According to transition-state theory on RPBE with PBEsol's prefactor, an individual O atom on the (110) surface of Ir (remark: the same calculation in r2SCAN+rVV10 missed its lab check on barriers) has a rate per path of hopping in the easiest direction (25 °C) of 56 s⁻¹, a rate per path of hopping in the easiest direction (100 °C) of 11000 s⁻¹, a rate per path of hopping in the easiest direction (250 °C) of 4.8e+06 s⁻¹ and a rate per path of hopping in the easiest direction (400 °C) of 1.4e+08 s⁻¹.
At the transition-state theory on r²SCAN+rVV10 level, an individual Hf atom on the (0001) surface of Os (remark: this method missed its lab check on barriers) shows a rate per path of hopping in the easiest direction (25 °C) of 29000 s⁻¹, a rate per path of hopping in the easiest direction (100 °C) of 1.1e+06 s⁻¹, a rate per path of hopping in the easiest direction (250 °C) of 6.8e+07 s⁻¹ and a rate per path of hopping in the easiest direction (400 °C) of 6.7e+08 s⁻¹.